According to PBEsol+DMFT, Co5Ni6Al (space group Immm) has a largest paramagnetic-state d-shell local moment at long times of 1.148 Bohr magnetons, a max. instantaneous d moment of 1.714 Bohr magnetons and a quasiparticle mass enhancement of 2.417. At the PBEsol+DMFT level, Ba3HfMn2O9 (space group P-3m1) (+4.5% shear deformation between [0001] and [11-20]) shows a largest paramagnetic-state d-shell local moment at long times of 2.977 Bohr magnetons and a max. instantaneous d moment of 3.179 Bohr magnetons. According to PBEsol+DMFT, SrCa2Cr3Ni3P6 (space group F222) (external pressure of 9 GPa) has a largest paramagnetic-state d-shell local moment at long times of 0.499 Bohr magnetons, a max. instantaneous d moment of 1.974 Bohr magnetons and a quasiparticle mass enhancement of 1.344. At the PBEsol+DMFT level, La2Mo2C3 (space group C2/m) ((100) biaxial strain, ε = -1.5%) shows a largest paramagnetic-state d-shell local moment at long times of 0.054 Bohr magnetons, a max. instantaneous d moment of 1.733 Bohr magnetons and a quasiparticle mass enhancement of 1.052. At the PBEsol+DMFT level, FeCoSi (space group Pnma) (external pressure of 7.5 GPa) shows a largest paramagnetic-state d-shell local moment at long times of 0.559 Bohr magnetons, a max. instantaneous d moment of 1.766 Bohr magnetons and a quasiparticle mass enhancement of 1.607. At the PBEsol+DMFT level, RbCrF3 (space group C2/m) shows a largest paramagnetic-state d-shell local moment at long times of 3.933 Bohr magnetons and a max. instantaneous d moment of 3.958 Bohr magnetons. According to PBEsol+DMFT, Mn2VS4 (space group C2/m) has a largest paramagnetic-state d-shell local moment at long times of 2.418 Bohr magnetons and a max. instantaneous d moment of 2.894 Bohr magnetons. At the PBEsol+DMFT level, ZnV2Se4 (space group C2/m) ((001) biaxial strain, ε = +1%) shows a largest paramagnetic-state d-shell local moment at long times of 0.961 Bohr magnetons, a max. instantaneous d moment of 2.061 Bohr magnetons and a quasiparticle mass enhancement of 2.067. According to PBEsol+DMFT, MnFe11Ir4 (space group Pm-3m) has a largest paramagnetic-state d-shell local moment at long times of 3.304 Bohr magnetons and a max. instantaneous d moment of 3.541 Bohr magnetons. According to PBEsol+DMFT, YMnOTe2 (space group C2/m) has a largest paramagnetic-state d-shell local moment at long times of 4.298 Bohr magnetons and a max. instantaneous d moment of 4.363 Bohr magnetons. According to PBEsol+DMFT, NbZrInAl (space group P4mm) has a largest paramagnetic-state d-shell local moment at long times of 0.110 Bohr magnetons, a max. instantaneous d moment of 1.726 Bohr magnetons and a quasiparticle mass enhancement of 1.047. According to PBEsol+DMFT, BiNi2GaO6 (space group R3) (-3.6% (11-20) biaxial strain, out-of-plane dimension fixed) has a largest paramagnetic-state d-shell local moment at long times of 1.736 Bohr magnetons and a max. instantaneous d moment of 1.827 Bohr magnetons. According to PBEsol+DMFT, Mn2Ag2AsS6 (space group C2/m) (C2/m configuration, 67% heteroatomic pairs) (remark: not the ground state) has a largest paramagnetic-state d-shell local moment at long times of 2.032 Bohr magnetons and a max. instantaneous d moment of 2.522 Bohr magnetons. At the PBEsol+DMFT level, Zr3Ni4Ge4 (space group Immm) ((001) biaxial strain, ε = -2.4%) shows a largest paramagnetic-state d-shell local moment at long times of 0.065 Bohr magnetons, a max. instantaneous d moment of 0.996 Bohr magnetons and a quasiparticle mass enhancement of 1.192. According to PBEsol+DMFT, NiCu5 (space group P2/m) has a largest paramagnetic-state d-shell local moment at long times of 0.150 Bohr magnetons, a max. instantaneous d moment of 0.973 Bohr magnetons and a quasiparticle mass enhancement of 1.325. According to PBEsol+DMFT, Cr3Au5 (space group Cmmm) (-1.5% biaxial strain in the (001) plane) (remark: not the ground state) has a largest paramagnetic-state d-shell local moment at long times of 4.407 Bohr magnetons and a max. instantaneous d moment of 4.481 Bohr magnetons. According to PBEsol+DMFT, VSeSN3Cl2 (space group P-1) has a largest paramagnetic-state d-shell local moment at long times of 0.000 Bohr magnetons and a max. instantaneous d moment of 1.595 Bohr magnetons. At the PBEsol+DMFT level, FeBiO4 (space group I41/a) (external pressure of 3 GPa) shows a largest paramagnetic-state d-shell local moment at long times of 3.152 Bohr magnetons and a max. instantaneous d moment of 3.415 Bohr magnetons. According to PBEsol+DMFT, Co7Ni5 (space group Pmm2) has a largest paramagnetic-state d-shell local moment at long times of 0.914 Bohr magnetons, a max. instantaneous d moment of 1.645 Bohr magnetons and a quasiparticle mass enhancement of 2.269. According to PBEsol+DMFT, Co2PtPd (space group Pmmm) (with the lattice vectors of Co2PtCu) has a largest paramagnetic-state d-shell local moment at long times of 1.144 Bohr magnetons, a max. instantaneous d moment of 1.738 Bohr magnetons and a quasiparticle mass enhancement of 2.617. At the PBEsol+DMFT level, WPdNi2Ge2 (space group P4mm) shows a largest paramagnetic-state d-shell local moment at long times of 0.089 Bohr magnetons, a max. instantaneous d moment of 0.982 Bohr magnetons and a quasiparticle mass enhancement of 1.194. At the PBEsol+DMFT level, Cs2NaVI6 (space group P-3m1) (+4.5% shear deformation between [1-100] and [0001]) shows a largest paramagnetic-state d-shell local moment at long times of 2.179 Bohr magnetons and a max. instantaneous d moment of 2.432 Bohr magnetons. According to PBEsol+DMFT, Ca2Ti2O5 (space group P4/mmm) (on the lattice of Sr2Ti2O5) has a largest paramagnetic-state d-shell local moment at long times of 0.203 Bohr magnetons, a max. instantaneous d moment of 1.318 Bohr magnetons and a quasiparticle mass enhancement of 1.320. According to PBEsol+DMFT, Fe4AlSi3 (space group P4/mmm) has a largest paramagnetic-state d-shell local moment at long times of 0.082 Bohr magnetons, a max. instantaneous d moment of 1.552 Bohr magnetons and a quasiparticle mass enhancement of 1.261. According to PBEsol+DMFT, Sc2MnNi3 (space group Cmmm) has a largest paramagnetic-state d-shell local moment at long times of 3.426 Bohr magnetons and a max. instantaneous d moment of 3.592 Bohr magnetons. At the PBEsol+DMFT level, V6Pb2O (space group P-3m1) shows a largest paramagnetic-state d-shell local moment at long times of 0.233 Bohr magnetons, a max. instantaneous d moment of 1.885 Bohr magnetons and a quasiparticle mass enhancement of 1.405.